Task: estimate the r²SCAN result for AlAg [P-3m1] (2 + 2 superlattice).
Answer: DOS near EF (about ±0.4 eV) 0.268 states/eV per atom, G_VRH 29.52 GPa, E_VRH 80.56 GPa, Poisson's ratio (Hill) 0.365, longitudinal wave velocity of the polycrystalline aggregate 4.524 km/s and S-wave velocity of the polycrystalline material 2.088 km/s

Q: What does r²SCAN give for NaCl-type GaTe?
A: The DOS near EF (about ±0.4 eV) is 0.398 states/eV per atom.

Task: estimate the r²SCAN result for Nb2SiB [P63/mmc].
Answer: DOS near EF (about ±0.4 eV) 0.404 states/eV per atom

Task: estimate the LDA result for Fe2CoNi4W [P4/mmm] (superlattice with 1/1 periodicity).
Answer: DOS near EF (about ±0.4 eV) 1.050 states/eV per atom, spin polarisation near the Fermi level -41.72 % and max. atomic spin moment ms 2.461 μB

Q: What does WC give for TiVB2 [Pmc21] (superlattice with 2/2 periodicity)?
A: The DOS near EF (about ±0.4 eV) is 0.435 states/eV per atom.

Q: What does LDA give for Zr8Rh2FeNi [P422] (superlattice with 1/1 periodicity)?
A: The DOS near EF (about ±0.4 eV) is 1.264 states/eV per atom.

Q: What does PBEsol give for La2VWN4 [Pmma] (superlattice with 2/2 periodicity)?
A: The DOS near EF (about ±0.4 eV) is 0.344 states/eV per atom, the G_VRH is 130.3 GPa, the E_VRH is 319.6 GPa, the Poisson's ratio (Hill) is 0.226, the longitudinal wave velocity of the polycrystalline aggregate is 6.518 km/s and the S-wave velocity of the polycrystalline material is 3.876 km/s.

Q: What does r²SCAN give for CrFeCoRu [I-4m2] (1 + 1 superlattice) (remark: doubtful)?
A: The DOS near EF (about ±0.4 eV) is 0.912 states/eV per atom, the spin polarisation near the Fermi level is -45.38 % and the max. atomic spin moment ms is 2.986 μB.

Q: What does optB88-vdW give for Pt2Rh2CuAl3 [Pmmm] (superlattice with 1/1 periodicity)?
A: The DOS near EF (about ±0.4 eV) is 0.277 states/eV per atom.

Task: estimate the PBEsol result for La2FeRuAl6 [P4/mmm] (superlattice with 2/2 periodicity).
Answer: DOS near EF (about ±0.4 eV) 0.355 states/eV per atom

Q: What does HSE06 give for WC-type MoN [P-6m2]?
A: The DOS near EF (about ±0.4 eV) is 0.447 states/eV per atom.

Q: What does LDA (VWN) give for Rh6IrPt [P4/nmm] (2 + 2 superlattice)?
A: The DOS near EF (about ±0.4 eV) is 1.411 states/eV per atom.

Q: What does r²SCAN give for CaMgCu2 [P4/mmm]?
A: The DOS near EF (about ±0.4 eV) is 0.415 states/eV per atom.

Q: What does PBEsol give for WNiRh [C2/m] (superlattice with 2/2 periodicity)?
A: The DOS near EF (about ±0.4 eV) is 0.695 states/eV per atom.

Q: What does PBEsol give for SrCaMg2Cu4 [P4/mmm] (superlattice with 1/1 periodicity)?
A: The DOS near EF (about ±0.4 eV) is 0.437 states/eV per atom.

Q: What does r2SCAN-L give for Nb2CrRh [P4/mmm]?
A: The DOS near EF (about ±0.4 eV) is 0.809 states/eV per atom.

Q: What does MS2 give for ScRh2NiB [P4/mmm] (remark: doubtful: the average over energy may be far from the value at the Fermi level itself, and can even change the other way)?
A: The DOS near EF (about ±0.4 eV) is 0.182 states/eV per atom.

Q: What does WC give for BaLi2Ga [R-3m]?
A: The DOS near EF (about ±0.4 eV) is 0.703 states/eV per atom.

Q: What does r2SCAN+D3(BJ) give for Ca2Ga4SnGe [Cmmm]?
A: The DOS near EF (about ±0.4 eV) is 0.403 states/eV per atom.

Q: What does PBEsol+SOC give for Co4Fe2AlGa [P4/mmm] (superlattice with 1/1 periodicity)?
A: The DOS near EF (about ±0.4 eV) is 0.504 states/eV per atom, the max. atomic spin moment ms is 2.726 μB and the largest orbital moment magnitude on any atom is 0.051 μB.

Task: estimate the v2-sregTM result for rock-salt VN [Fm-3m].
Answer: DOS near EF (about ±0.4 eV) 0.860 states/eV per atom

Task: estimate the PBEsol result for NbNi2 [Immm].
Answer: DOS near EF (about ±0.4 eV) 0.740 states/eV per atom

Task: estimate the HSE06 result for MoP2 [Cmc21].
Answer: DOS near EF (about ±0.4 eV) 0.122 states/eV per atom

Q: What does HISS give for Zr3Ti3CN2 [P31m] (superlattice with 1/1 periodicity)?
A: The DOS near EF (about ±0.4 eV) is 0.327 states/eV per atom, the spin polarisation near the Fermi level is -0.17 % and the max. atomic spin moment ms is 0.423 μB.

Q: What does LAK give for Cu5Sn [R32]?
A: The DOS near EF (about ±0.4 eV) is 0.275 states/eV per atom.

Q: What does r²SCAN give for Ag2ZnCdInGa [Pm] (1 + 1 superlattice)?
A: The DOS near EF (about ±0.4 eV) is 0.293 states/eV per atom.

Q: What does LDA give for Sr3Ca3Zn2 [Pmmm] (superlattice with 1/1 periodicity)?
A: The DOS near EF (about ±0.4 eV) is 0.887 states/eV per atom.

Task: estimate the BEEF-vdW result for SrLaRh [Cmcm].
Answer: DOS near EF (about ±0.4 eV) 0.764 states/eV per atom

Task: estimate the PBEsol result for VNiGe [P-6m2].
Answer: DOS near EF (about ±0.4 eV) 1.067 states/eV per atom

Q: What does HSE12s give for CdHgTe2 [P4/mmm] (1 + 1 superlattice)?
A: The DOS near EF (about ±0.4 eV) is 0.355 states/eV per atom.

Task: estimate the rev-vdW-DF2 result for SnBiSe3 [P21/m].
Answer: DOS near EF (about ±0.4 eV) 0.412 states/eV per atom

Task: estimate the r²SCAN result for TiPt4 [R-3m].
Answer: DOS near EF (about ±0.4 eV) 0.984 states/eV per atom